Calculated properties

r²SCAN+rVV10 run on amorphous Bi53Zr38Ti9 oxide (remark: a learned potential made the glass) finished: mass density = 7.198 g/cc, Young's modulus of elasticity = 75.0 GPa, avg. CN of cations = 5.68, bond length (mean) = 2.195 Å, formation energy = -2.48 eV per atom
r²SCAN+rVV10 run on amorphous SiO₂–Al₂O₃–BaO (56.3 mol% SiO₂, 14.9 mol% Al₂O₃, 28.7 mol% BaO) (remark: a learned potential made the glass) finished: mass density = 3.451 g/cc, Young's modulus of elasticity = 65.5 GPa, avg. CN of cations = 4.90, bond length (mean) = 2.114 Å, formation energy = -3.16 eV per atom
a learned potential run on amorphous Se₅₀Te₂₆.₉Si₁₈Ge₅ finished: mass density = 4.014 g/cc, number density n = 29.26 atoms/nm³, average number of nearest neighbors per atom = 2.485
r²SCAN+rVV10 run on amorphous SnO₂-Ga₂O₃-In₂O₃ (molar ratio 59.2:21.8:19) (remark: a learned potential made the glass) finished: mass density = 6.339 g/cc, Young's modulus of elasticity = 127 GPa, avg. CN of cations = 5.52, bond length (mean) = 2.049 Å, formation energy = -1.83 eV per atom
r²SCAN+rVV10 run on amorphous HfO₂–ZrO₂–La₂O₃–TiO₂ (34.6 mol% HfO₂, 32.4 mol% ZrO₂, 11.7 mol% La₂O₃, 21.2 mol% TiO₂) (remark: a learned potential made the glass) finished: mass density = 6.643 g/cc, Young's modulus of elasticity = 126 GPa, avg. CN of cations = 6.50, bond length (mean) = 2.184 Å, formation energy = -3.67 eV per atom
r²SCAN+rVV10 run on amorphous Hf68Zr32 oxynitride with 11% N (remark: a learned potential made the glass) finished: mass density = 8.257 g/cc, Young's modulus of elasticity = 149 GPa, avg. CN of cations = 6.26, bond length (mean) = 2.122 Å, formation energy = -3.46 eV per atom
r²SCAN+rVV10 run on amorphous In₂O₃–ZnO–ZrO₂ (57.5 mol% In₂O₃, 28.3 mol% ZnO, 14.2 mol% ZrO₂) (remark: a learned potential made the glass) finished: mass density = 6.564 g/cc, Young's modulus of elasticity = 107 GPa, avg. CN of cations = 5.45, bond length (mean) = 2.134 Å, formation energy = -1.95 eV per atom
r²SCAN+rVV10 run on amorphous In₂O₃–GeO₂–ZrO₂ (43.9 mol% In₂O₃, 36 mol% GeO₂, 20.1 mol% ZrO₂) (remark: a learned potential made the glass) finished: mass density = 6.084 g/cc, Young's modulus of elasticity = 100 GPa, avg. CN of cations = 5.48, bond length (mean) = 2.083 Å, formation energy = -2.06 eV per atom